{"compound": "Al4B4N7P", "space_group": "Pm, No. 6", "method": "PET-OMat-S (machine-learned potential)", "remark": "doubtful: it includes the strain energy of another functional's geometry", "ΔH_f [eV atom⁻¹]": -0.78}
{"compound": "CaTa2O6", "space_group": "Fm-3m, No. 225", "method": "PBE", "ΔH_f [eV atom⁻¹]": -2.89}